First-principles data

## tetragonal BaAu2Sc2O5 (P4/mmm, no. 123)
HSE06 results
computed band-gap energy: 0.0 eV

## tetragonal MoGaB (I4_1/amd, no. 141)
r2SCAN results
computed band-gap energy: 0.0 eV

## orthorhombic RbBr2Cl (Pmc2_1, no. 26)
HSE06 results
computed band-gap energy: 3.1 eV

## triclinic BaGe3Se6 (P1, no. 1)
r2SCAN+rVV10 results
computed band-gap energy: 1.4 eV